Calculated properties

- LaIrIn (space group P-62m): r2SCAN meta-GGA mean Bader effective charge Q_B of La 1.46 e, mean Bader effective charge Q_B of Ir -1.63 e, mean Bader effective charge Q_B of In 0.18 e
- SrRhAl4 (space group Pmma): r2SCAN meta-GGA electronic DOS at the Fermi energy 0.27 per eV per atom
- Ca3C3Te (space group P-6m2): r2SCAN meta-GGA mean atoms-in-molecules (AIM) basin volume for Ca 14.2 Å³, mean atoms-in-molecules (AIM) basin volume for C 18.5 Å³, mean atoms-in-molecules (AIM) basin volume for Te 45.1 Å³
- Sr3Al2As4 (space group C2/c): r²SCAN+rVV10 shifted to the HSE06 gap refractive index n (λ → ∞) 2.84, ε_∞ 8.08, n(589 nm) 3.27, Δn (long-wavelength limit) 0.129, refractive-index anisotropy at 589 nm 0.230, photon energy at which the direct absorption coefficient reaches 1 μm⁻¹ 2.31 eV
- Ruddlesden-Popper Sr3Mn2O7: GW (G₀W₀@r²SCAN) calculated minimum direct band gap 2.58 eV, calculated SOC-corrected band gap 2.56 eV, QP weight at the VBM 0.69, Z factor at the conduction band edge 0.70
- Rb2WBr6 (space group C2/m): r²SCAN+U+rVV10 shifted to the HSE06 gap refractive index n (λ → ∞) 2.06, ε_∞ 4.25, n(589 nm) 2.37, photon energy at which the direct absorption coefficient reaches 1 μm⁻¹ 1.44 eV, calculated optical absorption onset relative to E_g 0.26 eV, photon energy at which the direct absorption coefficient reaches 10 μm⁻¹ 3.15 eV
- La2Mg4CoPd (space group Amm2): r2SCAN meta-GGA J_s 0.080 T, spin polarization ratio at the Fermi level -13 %
- MgV4O4(PO4)4 (space group P-1): r²SCAN+U ΔH_f -2.46 eV atom⁻¹